tetragonal Zn3FeY4 in P4/mmm, Ga_{Zn} center (14-fold site), on 1 of 12 sublattice sites by HSEsol → D(E) averaged from about 0.4 eV below to about 0.4 eV above E_F 0.593 states/eV per atom, DOS spin polarization near E_F -3.14 %, maximum local spin moment 3.373 μB
MgCu2Zn10 in P-1, neutral Zn vacancy (14-fold site), 26-atom cell by OFR2 → D(E) averaged from about 0.4 eV below to about 0.4 eV above E_F 0.284 states/eV per atom